DFT results

At the r2SCAN+rVV10 level, a surface Hf atom (bonded to 7 O and H; 2.0 Å below the adsorbate-free surface's top heavy atom) beside intact adsorbed trisilylamine on hydroxylated (-111) face of monoclinic-phase HfO2 bearing 2.3 terminal and 2.3 bridging OH groups per square nanometer (at a coverage of 0.76/nm²) shows a minimum Hf–O bond length of 2.03 Å, a longest Hf–O bond of 2.27 Å and a length of the Hf–H bond of 2.09 Å.